Simulation summary

- LaYNb2O8 (C2, #5), H_{O} (site 1 of 4), 6.25% H: GGA-PBEsol (remark: doubtful) net spin moment of the cell 1 μB, largest spin moment on one atom 0.439 μB
- (010) HfTaNbC3 surface (Imm2, #44), 6.7 Å film: WC density of states within about 0.2 eV of the Fermi level 0.259 states/eV per atom
- SiO2 (silicon dioxide) (P1, #1), Ga_{Si} (site 1 of 4), 1 in 8: GGA-PBE net spin moment of the cell 1 μB, largest spin moment on one atom 0.198 μB
- B4 magnesia, Al_{Mg}, 1 in 18: GGA-PBEsol lattice constant a 3.290 Å, lattice constant c 5.076 Å, mean distance from the doped site to its 4 nearest neighbours 1.812 Å, change in volume per atom 0.562 %
- TaPtSe4 (P-3m1, #164), neutral Pt_{i}, 24-atom cell, from the pure elements: LDA (remark: doubtful: it includes the strain energy of another functional's geometry) formation energy 0.52 eV
- HfZrSeS3, 2D sheet: GGA-PBEsol electron affinity 5.33 eV
- (110) chalcopyrite copper indium sulfide surface (I-42d, #122), 5.9 Å film: GGA-PBEsol electron affinity 4.38 eV [experiment: CuInS2 (chalcopyrite, I-42d): electron affinity = 4.04 eV]
- GeSb2Se4 (R3m, #160), 2D sheet, 1 layer: LDA+SOC (remark: doubtful) work function 5.11 eV
- InGaTe2 (I4/mcm), Sn substituting for Ga, 1 in 8: GGA-PBEsol (remark: doubtful) substitution energy 0.80 eV
- HfZrSiN4 (I212121): MACE-MPA-0 (machine-learned potential) shear modulus (Hill average) 71.83 GPa, Young's modulus (Hill average) 186.5 GPa, highest zone-centre vibration of the computed cell 722.5 cm⁻¹, Poisson's ratio (Hill average) 0.298, longitudinal speed of sound in a polycrystal 6.135 km/s, transverse speed of sound in a polycrystal 3.290 km/s
- GeSi8C3 (P3m1): GGA-PBEsol lattice constant a 3.383 Å, lattice constant c 17.82 Å
- PdTaNbS6 (Cm, #8), 2D sheet, 1 layer: r2SCAN+rVV10 work function 5.63 eV
- (111) Au3Cd surface (Pm-3m, #221), 4.9 Å film: GGA-PBE surface energy 0.59 J/m2
- CoAg (P4/mmm, #123): r2SCAN+rVV10 (remark: doubtful: it includes the strain energy of another functional's geometry) energy of mixing from Ag and Co in the Fm-3m structure 451.5 meV/atom
- Bi3SbTe6 (Pm), sheet, 1 layer: PBE+D3(BJ) ionization potential 5.20 eV
- ScSbSTe2 (R3m, #160), 2D sheet, 1 layer: LDA (VWN) calculated smallest direct gap 0.658 eV